Simulation summary

cubic BaO (barium monoxide) (F-43m) by r2SCAN+D3(BJ)-ATM → E_form -2.70 eV per atom; vs experiment: BaO (Fm-3m): formation enthalpy -553.5 kJ/mol